compound, space group, method, "calculated direct gap Eg,dir [eV]"
rubidium hydrosulfide, No. 160, PBEsol, 3.026